[DFT (PBEsol)] 2H-WS2 [P63/mmc], Ba substituting for W, 1 in 8 (remark: doubtful: the moment doesn't fit the electron count, so bands are partly filled on this k-mesh): net spin moment of the cell = 0.511 μB, largest spin moment on one atom = 0.094 μB
[r2SCAN meta-GGA] tetragonal Ca2Pt3PdZn4 [P-4m2], Li at the Zn position (LiZn) (site 2 of 3), 1 in 16: density of states within about 0.4 eV of the Fermi level = 0.290 states/eV per atom
[r2SCAN meta-GGA] rhombohedral Ca2MgAl3 [R-3m], In at the Al position (InAl), 1 in 24: density of states within about 0.4 eV of the Fermi level = 0.495 states/eV per atom
[DFT (PBEsol)] tetragonal Ta8V8Fe5Co3 [P422]: formation energy = -0.09 eV per atom
[HSE06 hybrid DFT] rhombohedral GeCr2VSe6 [R3]: largest spin moment on one atom = 3.088 μB
[HSE06 hybrid DFT] HfTa2Al2 [P4/mbm], (100) surface, 10.7 Å film: calculated band gap = 0.00 eV
[HISS] monoclinic SnSi6 [C2/m], neutral Si monovacancy (VSi) (site 4 of 6), 42-atom cell: calculated gap between filled and empty levels = 0.000 eV, largest spin moment on one atom = 0.045 μB
[DFT (PBEsol)] tetragonal SnSi4 [I-4m2], neutral Si antisite on the Sn site (SiSn), 30-atom cell, Sn-rich: formation energy = -0.54 eV
[rVV10] Pt2S3Se [P3m1], neutral Se-on-S antisite (site 3 of 6), 36-atom cell: density of states within about 0.4 eV of the Fermi level = 0.196 states/eV per atom
[SCAN+rVV10] cubic NiAl2O4 (nickel(II) aluminate) [Fd-3m] (remark: doubtful: the cells may be in different spin or electronic states, so their differences needn't come from the stated change): density of states within about 0.4 eV of the Fermi level = 0.429 states/eV per atom, largest spin moment on one atom = 1.656 μB
[HSE06 hybrid DFT] BaNbNiAs2 [I-4m2], neutral As vacancy, 25-atom cell, from the pure elements (remark: doubtful: it includes the strain energy of another functional's geometry): formation energy = 3.50 eV
[SG4] SnGeSi14 [I-4m2], neutral Si vacancy (next to 1 Ge and 3 Si), 32-atom cell, from the pure elements: formation energy = 3.15 eV
[PET-OMAD-S (machine-learned potential)] monoclinic NbPt4Pd2 [C2/m]: shear modulus (Hill average) = 82.93 GPa, Young's modulus (Hill average) = 223.4 GPa, Poisson's ratio (Hill average) = 0.347, longitudinal speed of sound in a polycrystal = 4.544 km/s, transverse speed of sound in a polycrystal = 2.201 km/s, elastic Debye temperature = 298.3 K
[r2SCAN meta-GGA] hexagonal Mn5Ni [P-62m]: calculated band gap = 0.00 eV
[DFT (PBEsol)] orthorhombic Ni4CuRhAl8 [Cmmm]: bulk modulus = 117 GPa
[r2SCAN meta-GGA] PtIrGeSi3 [Cm]: density of states within about 0.4 eV of the Fermi level = 0.207 states/eV per atom
[DFT-LDA] 1T-SiTe2 [P-3m1], Mn substituting for Si, 1 in 9 (remark: doubtful: it includes the strain energy of another functional's geometry): substitution energy = -0.23 eV
[r2SCAN meta-GGA] Y8CoAgAu [Cm]: reflectance at 589 nm = 51.18 %, refractive index at 589 nm = 2.660, extinction coefficient at 589 nm = 2.898, refractive index at 193 nm = 1.183, extinction coefficient at 193 nm = 1.523
[PET-MAD-S 1.6 (machine-learned potential)] trigonal HfPt2S3Se3 [P3m1], neutral Se monovacancy (VSe) (site 1 of 3), 36-atom cell, from the pure elements (remark: doubtful: it includes the strain energy of another functional's geometry): formation energy = 2.42 eV
[r2SCAN meta-GGA] orthorhombic Ag2O3 (silver sesquioxide) [Fdd2], (110) facet, 12.1 Å film: surface energy = 1.59 J/m²
[r2SCAN meta-GGA] orthorhombic Mg2SiO4 (dimagnesium silicate) [Cmc21], Re at the Si position (ReSi), 1 in 6 (remark: doubtful): largest spin moment on one atom = 1.633 μB
[BEEF-vdW] orthorhombic HfPt3Pd4 [Immm], (100) facet, 9.8 Å film: calculated band gap = 0.00 eV
[SCAN+rVV10] CsRh2As2 [I4/mmm], (101) surface, 7.7 Å film: work function = 3.93 eV
[DFT (PBEsol)] orthorhombic PbZrO3 (lead zirconium oxide) [Imma], Nb at the Zr position (NbZr), 1 in 6: substitution energy = 2.68 eV